| Formula | Symmetry | Case | Theory | Remark | Surface energy [J/m²] |
|---|---|---|---|---|---|
| Sr2FeTaO6 | P21/c | (010) surface, 8.4 Å film | PBEsol | not the ground state | 1.17 |